First-principles data

Task: estimate the hybrid DFT (HSE06) result for the N_O-Zn_i complex in zincite (zinc oxide) (charge +2, spin 1/2, about C1 symmetry, nucleus: Zn with 3 O at 1.88 to 2.04 Å, 1 N at 2.04 Å and 1 Zn at 2.51 Å, 2.04 Å from the atom with the most spin) (remark: the isotropic part lacks core polarization).
Answer: ⁶⁷Zn principal hyperfine coupling constant (smallest in magnitude) -11.8 MHz, ⁶⁷Zn principal hyperfine coupling constant (intermediate in magnitude) -17.2 MHz and ⁶⁷Zn A-tensor principal value (largest by magnitude) -19.2 MHz

Q: What does hybrid DFT (HSE06) give for the W_In-Vac_Ga complex in IGZO (InGaZnO4) (P2/m) (Ga and Zn ordered in rows, charge +1, spin 1/2, on the In site with 6 O at a mean 2.19 Å, about C1 symmetry, nucleus: Zn with 4 O at 1.94 to 2.00 Å, 1.97 Å from the atom with the most spin) (remark: not fully relaxed; the isotropic part lacks core polarization)?
A: The ⁶⁷Zn principal hyperfine coupling constant (smallest in magnitude) is -13.9 MHz, the ⁶⁷Zn principal hyperfine coupling constant (intermediate in magnitude) is -16.8 MHz and the ⁶⁷Zn A-tensor principal value (largest by magnitude) is -21.2 MHz.

Q: What does hybrid DFT (HSE06) give for the Ge_Si-Zn_Si complex in c-silicon (charge +1, spin 3/2, about C3v symmetry, nucleus: Zn with 3 Si at 2.44 to 2.45 Å and 1 Ge at 2.49 Å, part of the defect and with the most spin) (remark: the ground state is unsure; probably depends on the cell's size; sensitive to the k-mesh; the isotropic part lacks core polarization)?
A: The ⁶⁷Zn principal hyperfine coupling constant (smallest in magnitude) is -19.9 MHz, the ⁶⁷Zn principal hyperfine coupling constant (intermediate in magnitude) is -19.9 MHz and the ⁶⁷Zn A-tensor principal value (largest by magnitude) is -20.2 MHz.